Li4Cd4TiAg [P4/m, No. 83] by DFT (LDA) (remark: doubtful: it includes the strain energy of another functional's geometry) → energy of mixing ΔE_mix (reference states: Li2Cd2Ag and Li2Cd2Ti, both in space group P4/m) 50.94 meV atom⁻¹